Computed values

| crystal | symmetry | case | functional | surface energy [J/m²] |
|---|---|---|---|---|
| gallium tin telluride Ga2SnTe | #122 | (116) slab | r2SCAN+rVV10 | 0.65 |
| NdCoAsH (101) surface | #129 | - | r2SCAN | 1.19 |
| calcium lanthanum germanide CaLaGe3 | #63 | (151) slab | r2SCAN | 0.58 |
| hafnium titanium nitride Hf2TiN | #71 | (001) slab | r2SCAN+rVV10 | 2.53 |
| zirconium aluminum nitride Zr5Al3N | #193 | (21-32) slab | PBEsol | 2.00 |
| lanthanum magnesium zinc phosphide LaMg2ZnP3 | #194 | (21-30) slab | r2SCAN | 0.84 |
| nickel aluminum germanide Ni3Al15Ge4 | #229 | (211) slab, nonmagnetic calculation | r2SCAN | 1.26 |
| A15 Nb3Pt (111) surface | - | - | PBEsol | 2.71 |
| chalcopyrite CuInSe2 | I-42d | (102) surface | r2SCAN+rVV10 | 0.59 |
| niobium zinc nitride Nb3Zn3N | #227 | (211) slab | r2SCAN | 2.18 |
| YTl2 | Cmmm | (100) surface | r2SCAN | 0.81 |
| Ag8In7ZrTe8Se8 (021) surface | #5 | - | r2SCAN+rVV10 | 0.37 |
| zinc-blende GaBi | F-43m | (210) surface | RPBE | 0.29 |
| zinc orthotitanate (100) surface | #62 | - | r2SCAN | 0.90 |
| La-Rh-Cd compound La2Rh2Cd | #127 | (301) slab | LDA | 1.07 |
| Zr2Co17 | P63/mmc | (10-11) surface | r2SCAN | 2.44 |